Calculated properties

When the (001) surface of Cs2NaMnF6 [C2/m] (ending in half a plane of Na over Cs, from the bulk band edges) is calculated with r2SCAN+U, the electron affinity (EA) is 2.8 eV.

We ran r2SCAN+rVV10 with HSE06 band edges on Mg vacancy in AgMg2GaTe4 [I-42m] (remark: further charges may be stable) and found that its E(-/2-) - E_VBM is 0.94 eV and its E_CBM - E(-/2-) is 1.23 eV.

When the (N_O + Na_Zn) complex in wurtzite ZnO [P6₃mc, #186] is calculated with PBE0 (remark: N_O–Na_Zn(+4) may not be converged), the E(4+/2+) - E_VBM is 0.97 eV.

When a MnPt₅(110) slab [C2/m, #12] (outermost layer half a layer of Mn, subsurface Pt) is calculated with r²SCAN, the surface energy per unit area is 2.0 J/m2.